Task: estimate the ωB97X-D3(BJ) result for gaseous WOCl4(PMe3)⁺ (doublet, in loosely held pieces, cation of: tetrachlorooxo(trimethylphosphine)tungsten).
Answer: r(W-O) 1.659 angstrom, W-Cl distance (min.) 2.241 angstrom and r(W-P) 4.170 angstrom

Q: What does ωB97X-D3(BJ) give for gaseous WO2(NH2)2⁻ (doublet, anion of: diamidodioxotungsten)?
A: The central atom–ligand distance d(W–O) is 1.748 angstrom, the central atom–ligand distance d(W–N) is 2.035 angstrom, the N–W–N valence angle is 83 degrees, the minimum N-W-O angle is 113 degrees, the maximum N–W–O valence angle is 114 degrees and the O–W–O valence angle is 114 degrees.